formula & system & functional & effective coordination number of Y & d$_{mean}$(Y), bond length [Å] & effective coordination number of Hf & d$_{mean}$(Hf), bond length [Å] & effective coordination number of Zr & d$_{mean}$(Zr), bond length [Å] \\
\hline
monoclinic (P21/c) Hf$_{0.5}$Zr$_{0.5}$O$_2$ with Y on 6.25% and Ge on 3.12% of cation sites and compensating vacancies on 1.56% of O sites & relaxed lattice parameters and positions (zero stress), one Zr$_{15}$Hf$_{14}$Y$_2$GeO$_{63}$ SQS, no configurational averaging & r2SCAN+rVV10 & 6.6 & 2.255 & 6.6 & 2.123 & 6.6 & 2.138 \\